Simulation summary

Calculations on tetragonal CuPt2Y [I4/mmm, #139] with DFT-LDA (remark: doubtful: it includes the strain energy of another functional's geometry) yield an energy of formation of -0.7 eV/atom.